Simulation summary

Calculations on CoPtNi2Al4 (P4mm) with PBEsol yield a C13 of 167.5 GPa, a C33 of 228.5 GPa, a C44 of 118.5 GPa, a maximum spin magnetic moment on a single atom of 0.440 μ_B, a νH of 0.338 and a longitudinal acoustic velocity (polycrystalline average) of 5.790 km s⁻¹. With HSE06, we obtain for Mn2Fe4Ga2C (P4/mmm) a C13 of 68.71 GPa, a C33 of 157.8 GPa, a C44 of 48.03 GPa, a maximum spin magnetic moment on a single atom of 3.554 μ_B and a νH of 0.258. Calculations on Sc2SeS (R3m) with PBEsol yield a C13 of 68.17 GPa, a C33 of 189.9 GPa, a C44 of 76.92 GPa, a νH of 0.241, a longitudinal acoustic velocity (polycrystalline average) of 6.372 km s⁻¹ and a S-wave velocity of the polycrystalline material of 3.723 km s⁻¹. Calculations on MnNi6Sb (P-6m2) with PBEsol (remark: not the ground state) yield a C13 of 125.8 GPa, a C33 of 346.3 GPa, a C44 of 61.24 GPa, a maximum spin magnetic moment on a single atom of 3.381 μ_B and a νH of 0.329.